Crystal	Symmetry	Functional	Calculated minimum direct energy gap [eV]
ordered In₀.₂₅Al₀.₇₅N	I4̄2m	HSE06 hybrid DFT	3.76